Computed values

α-cristobalite SiO2(101) with 4.9 single silanols per nm², reaction O-H* + InCl3 → O-InCl2* + HCl (first ligand exchange), 1.63 nm² cell | HSE06-D3(BJ)//r2SCAN+rVV10 (remark: not checked against measurements) | E_ads before reaction (negative = bound): -1.36 eV | final-state energy with the by-product desorbed, referenced to the isolated reactants: -0.26 eV | reaction energy from separated reactants to separated products at the most favorable site found: -0.42 eV | reaction energy from isolated reactants to adsorbed products (before desorption): -0.71 eV | gaseous product desorption energy: 0.45 eV
Si(111) covered by 1 ML Br (one per top Si atom), etch step (*Si)3SiBr + Br(g) → (*Si)2SiBr2 + *Si• (Br• breaking the Si-Si back bond), periodic surface cell, 1.15 nm² in area | rev-vdW-DF2//r2SCAN+rVV10 (remark: not checked against measurements; without the halogen atom's spin-orbit coupling) | reactant adsorption energy before reaction (negative means binding): -0.50 eV | energy change of reaction from isolated reactants to product, best site found: 1.33 eV